| Formula | System | Theory | Remark | Upper-limit log10 k (k in s⁻¹) at 300 °C with 100 Pa of N2 as bath gas |
|---|---|---|---|---|
| gas-phase reaction RhH(PF3)4 → Rh(PF3)4 + H | - | a collision-limit estimate on ωB97M(2)//PBE0-D3(BJ) with Lindemann falloff | not checked against measurements | -11.9 |
| gas-phase reaction SiH2Br2 → SiHBr2 + H | - | a collision-limit estimate on ωB97M(2)//PBE0-D3(BJ) with Lindemann falloff | not checked against measurements | -19.4 |
| gas-phase reaction Al(CH2CHCH2)Cl2 → Al(CH2CHCH2)Cl + Cl | - | a collision-limit estimate on CCSD(T)//PBE0-D3(BJ) with Lindemann falloff | not checked against measurements | -27.4 |
| gas-phase reaction CH3NC(CH3)NCO → CH3C(N)NCO + CH3 | - | a collision-limit estimate on CCSD(T)//PBE0-D3(BJ) with Lindemann falloff | not checked against measurements | -11.2 |
| gas-phase reaction WOBr3 → WBr3 + O | - | a collision-limit estimate on ωB97M(2)//PBE0-D3(BJ) with Lindemann falloff | not checked against measurements | -46.8 |
| gas-phase reaction TaI4 → TaI3 + I | - | a collision-limit estimate on PBE0-D3(BJ) with Lindemann falloff | not checked against measurements | -11.2 |
| the gas-phase reaction Al(CH3CH(CH2)CH3)2(N(CH3)2) → Al(CH3CH(CH2)CH3)(N(CH3)2) + CH3CH(CH2)CH3 | - | a collision-limit estimate on r2SCAN-D4//PBE0-D3(BJ) with Lindemann falloff | not checked against measurements | -6.8 |
| gas-phase reaction Al(CH2CHCH2)(CH3)2 → AlH(CH3)2 + CH2CCH2 | - | transition-state theory on CCSD(T)//PBE0-D3(BJ) with Lindemann falloff | the same calculation in ωB97M-V missed its lab check on main-group rates; a bond opens before this saddle, over an unknown barrier | -4.1 |
| gas-phase reaction CH3CH2C(O)CHCHCCH → CH2C(O)CHCHCCH + CH3 | - | a collision-limit estimate on ωB97M(2)//PBE0-D3(BJ) with Lindemann falloff | not checked against measurements | -13.7 |
| gas-phase reaction SiH3OCH3 → SiH2OCH3 + H | - | a collision-limit estimate on ωB97M-V//PBE0-D3(BJ) with Lindemann falloff | not checked against measurements | -18.4 |
| gas-phase reaction Al(iPr-amd)(CH3)2 → Al(iPr-amd)(CH3) + CH3 | iPr-amd: N,N'-diisopropylacetamidinate | a collision-limit estimate on ωB97M-V//PBE0-D3(BJ) with Lindemann falloff | not checked against measurements | -16.0 |
| the gas-phase reaction RhCp(CO)2 → RhCp(CO) + CO | - | a collision-limit estimate on r2SCAN-D4//PBE0-D3(BJ) with Lindemann falloff | not checked against measurements; the program warned about an electronic state; a ground state's spin is unsure | -5.0 |